DFT results

crystal	space group	method	mean bond length at the W site for 4-fold coordination [Å]
MoWO₆	P1̄, triclinic	r2SCAN+rVV10	1.847